Computed values

vacuum-separated ZrO2 (010) slab containing 6 cation planes and constructed from the antipolar orthorhombic structure (space group Pbca), H2O adsorbed on both surfaces at 5 per 51 Å² each, indexed to lattice parameters 10.1, 5.3 and 5.1 Å / r2SCAN+rVV10 (remark: not checked against measurements) / surface stress along the cell's 5.08 Å edge (positive if tensile): -2.15 N/m / surface stress perpendicular to the cell's 5.08 Å edge (positive if tensile): -0.30 N/m / magnitude of the shear surface stress along the cell's 5.08 Å edge: 0.05 N/m